First-principles data

Within DFT-PBEsol, the (0001) surface of HfNi3 (P63/mmc) (6.4 Å film) (remark: doubtful: it includes the strain energy of another functional's geometry) is found to have a surface energy of 2.34 J/m².
The (11-20) facet of Si$_{2}$CGe (P3m1) (thickness t = 10.3 Å) was studied in SCAN (remark: doubtful: it includes the strain energy of another functional's geometry), where its surface energy equals 0.26 J/m².
Within MACE-MPA-0 (machine-learned potential), the (110) facet of ordered Zr$_{0.5}$Ti$_{0.5}$O$_{2}$ (Pmc2$_{1}$) (thickness t = 7.2 Å) (remark: doubtful) is found to have a surface energy of 0.43 J/m².
The (100) facet of ordered Ga$_{0.25}$Al$_{0.75}$ (P2$_{1}$/m) (thickness t = 6.6 Å) was studied in PET-OMat-S (machine-learned potential), where its surface energy equals 0.63 J/m².
Within DFT-PBE, the (100) facet of titanium silicide (TiSi) (Cmmm) (thickness t = 14.5 Å) (remark: doubtful: it includes the strain energy of another functional's geometry) is found to have a surface energy of 1.47 J/m².
Within DFT (LDA), the (111) facet of AuCu3-type In$_{3}$Y (Pm-3m) (thickness t = 5.3 Å) (remark: doubtful: it includes the strain energy of another functional's geometry) is found to have a surface energy of 0.94 J/m².
Within DFT (r2SCAN), the (110) surface of zinc-blende InSb (F-43m) (9.3 Å film) (remark: doubtful: it includes the strain energy of another functional's geometry) is found to have a surface energy of 0.44 J/m².
Within DFT-PBEsol, the (100) surface of tetragonal BaPbO3 (I4/mcm) (9.0 Å film) is found to have a surface energy of 0.81 J/m².
The (11-20) facet of silver germanide (Ag$_{3}$Ge) (P-6m2) (thickness t = 4.3 Å) was studied in DFT-PBE (remark: doubtful: it includes the strain energy of another functional's geometry), where its surface energy equals 0.81 J/m².
The (010) facet of wolframite-type TaScO$_{4}$ (P2/c) (thickness t = 11.4 Å) was studied in DFT-PBE (remark: doubtful: it includes the strain energy of another functional's geometry), where its surface energy equals 0.81 J/m².
The (11-20) facet of tungsten titanium carbide (WTiC$_{2}$) (P-6m2) (thickness t = 7.2 Å) was studied in DFT-PBE (remark: doubtful: it includes the strain energy of another functional's geometry), where its surface energy equals 2.23 J/m².
Within DFT-PBEsol, the (001) facet of GeSiN$_{2}$O (P2$_{1}$) (thickness t = 4.8 Å) is found to have a surface energy of 1.54 J/m².
Within PBEsol+U, the (100) facet of β-AlCuO$_{2}$ (thickness t = 5.2 Å) (remark: doubtful: it includes the strain energy of another functional's geometry) is found to have a surface energy of 0.97 J/m².
The (001) facet of titanium iridium silicide (TiIrSi$_{2}$) (P2$_{1}$/m) (thickness t = 6.0 Å) was studied in DFT-PBEsol, where its surface energy equals 2.20 J/m².
Within DFT-PBEsol, the (010) surface of ScAl2In3N6 (C2/m) (4.7 Å film) is found to have a surface energy of 2.44 J/m².
Within DFT (LDA), the (100) surface of D022 TaAl3 (I4/mmm) (15.3 Å film) (remark: doubtful: it includes the strain energy of another functional's geometry) is found to have a surface energy of 2.21 J/m².